First-principles data

Crystal	Symmetry	Method	Result
Sr₃Ni₄Sn₄	Immm, No. 71	r2SCAN	average atomic basin volume of strontium from Bader analysis 19.7 Å3; average atomic basin volume of nickel from Bader analysis 20.4 Å3; average atomic basin volume of tin from Bader analysis 29.8 Å3
MgGa	Pmma	r2SCAN	average atomic basin volume of magnesium from Bader analysis 6.7 Å3; average atomic basin volume of gallium from Bader analysis 30.4 Å3
bcc Na	-	r2SCAN	average atomic basin volume of sodium from Bader analysis 33.4 Å3
Cu₂Au₅Si	Cmcm, No. 63	r2SCAN	average atomic basin volume of copper from Bader analysis 11.4 Å3; average atomic basin volume of gold from Bader analysis 18.3 Å3; average atomic basin volume of silicon from Bader analysis 11.3 Å3
RbK2TlF6	P21/c	r2SCAN	average atomic basin volume of rubidium from Bader analysis 26.3 Å3; average atomic basin volume of potassium from Bader analysis 20.4 Å3; average atomic basin volume of thallium from Bader analysis 15.2 Å3; average atomic basin volume of fluorine from Bader analysis 17.9 Å3
Ni₉CuGa₂	P4/mmm, No. 123	r2SCAN	average atomic basin volume of nickel from Bader analysis 11.0 Å3; average atomic basin volume of copper from Bader analysis 10.6 Å3; average atomic basin volume of gallium from Bader analysis 10.9 Å3
Ag₅BiF₈	I4̄m2, No. 119	r2SCAN	average atomic basin volume of silver from Bader analysis 17.8 Å3; average atomic basin volume of bismuth from Bader analysis 15.5 Å3; average atomic basin volume of fluorine from Bader analysis 12.8 Å3
CaNi₅As₃	Cmcm, No. 63	r2SCAN	average atomic basin volume of calcium from Bader analysis 13.8 Å3; average atomic basin volume of nickel from Bader analysis 12.2 Å3; average atomic basin volume of arsenic from Bader analysis 18.5 Å3
La8Bi5As	I-4	r2SCAN+rVV10	average atomic basin volume of lanthanum from Bader analysis 26.3 Å3; average atomic basin volume of bismuth from Bader analysis 43.3 Å3; average atomic basin volume of arsenic from Bader analysis 35.6 Å3
AgCoRuF₆	P3̄1c, No. 163	r2SCAN+U	average atomic basin volume of silver from Bader analysis 20.2 Å3; average atomic basin volume of cobalt from Bader analysis 9.5 Å3; average atomic basin volume of ruthenium from Bader analysis 12.5 Å3; average atomic basin volume of fluorine from Bader analysis 14.2 Å3
Ba8Pt4Au	Cm	r2SCAN	average atomic basin volume of barium from Bader analysis 40.9 Å3; average atomic basin volume of platinum from Bader analysis 47.3 Å3; average atomic basin volume of gold from Bader analysis 52.7 Å3
La₂Sb₂TeS	P4mm, No. 99	r2SCAN+rVV10	average atomic basin volume of lanthanum from Bader analysis 22.1 Å3; average atomic basin volume of antimony from Bader analysis 30.7 Å3; average atomic basin volume of tellurium from Bader analysis 36.6 Å3; average atomic basin volume of sulfur from Bader analysis 31.0 Å3
Cs2K2CdSb2	R-3m	r2SCAN+rVV10	average atomic basin volume of cesium from Bader analysis 44.9 Å3; average atomic basin volume of potassium from Bader analysis 28.5 Å3; average atomic basin volume of cadmium from Bader analysis 46.7 Å3; average atomic basin volume of antimony from Bader analysis 66.7 Å3
VCrPt₂	Cmmm, No. 65	r2SCAN	average atomic basin volume of vanadium from Bader analysis 9.9 Å3; average atomic basin volume of chromium from Bader analysis 10.2 Å3; average atomic basin volume of platinum from Bader analysis 18.6 Å3
TlMnSbCl6	P312	r2SCAN+U+rVV10	average atomic basin volume of thallium from Bader analysis 32.6 Å3; average atomic basin volume of manganese from Bader analysis 11.4 Å3; average atomic basin volume of antimony from Bader analysis 18.7 Å3; average atomic basin volume of chlorine from Bader analysis 32.8 Å3
C₃H₁₆As₂N₂O₈	C2/c, No. 15	r2SCAN+rVV10	average atomic basin volume of carbon from Bader analysis 8.1 Å3; average atomic basin volume of hydrogen from Bader analysis 3.5 Å3; average atomic basin volume of arsenic from Bader analysis 8.0 Å3; average atomic basin volume of oxygen from Bader analysis 16.7 Å3; average atomic basin volume of nitrogen from Bader analysis 12.8 Å3
Cu₂S	Pnma, No. 62	r2SCAN	average atomic basin volume of copper from Bader analysis 12.9 Å3; average atomic basin volume of sulfur from Bader analysis 19.7 Å3
La₄AgGa₃	P4/mmm, No. 123	r2SCAN	average atomic basin volume of lanthanum from Bader analysis 24.9 Å3; average atomic basin volume of silver from Bader analysis 28.8 Å3; average atomic basin volume of gallium from Bader analysis 29.7 Å3
C15H18O5	P21	r2SCAN+rVV10	average atomic basin volume of carbon from Bader analysis 9.0 Å3; average atomic basin volume of hydrogen from Bader analysis 6.0 Å3; average atomic basin volume of oxygen from Bader analysis 15.6 Å3
C₁₅H₁₆N₂O₂	P2₁, No. 4	r2SCAN+rVV10	average atomic basin volume of carbon from Bader analysis 9.6 Å3; average atomic basin volume of hydrogen from Bader analysis 6.3 Å3; average atomic basin volume of oxygen from Bader analysis 16.4 Å3; average atomic basin volume of nitrogen from Bader analysis 13.1 Å3
CaRh₄Ge₂	P4₂/mnm, No. 136	r2SCAN	average atomic basin volume of calcium from Bader analysis 12.9 Å3; average atomic basin volume of rhodium from Bader analysis 17.4 Å3; average atomic basin volume of germanium from Bader analysis 15.6 Å3
Ba₆Rh₂Ag	C2/m, No. 12	r2SCAN	average atomic basin volume of barium from Bader analysis 43.2 Å3; average atomic basin volume of rhodium from Bader analysis 45.1 Å3; average atomic basin volume of silver from Bader analysis 60.6 Å3
Tl2VCl6	I4/mmm	r2SCAN+U+rVV10	average atomic basin volume of thallium from Bader analysis 28.6 Å3; average atomic basin volume of vanadium from Bader analysis 8.2 Å3; average atomic basin volume of chlorine from Bader analysis 26.6 Å3
LaIrSiH	P4/nmm, No. 129	r2SCAN	average atomic basin volume of lanthanum from Bader analysis 21.1 Å3; average atomic basin volume of iridium from Bader analysis 21.6 Å3; average atomic basin volume of silicon from Bader analysis 15.8 Å3; average atomic basin volume of hydrogen from Bader analysis 9.0 Å3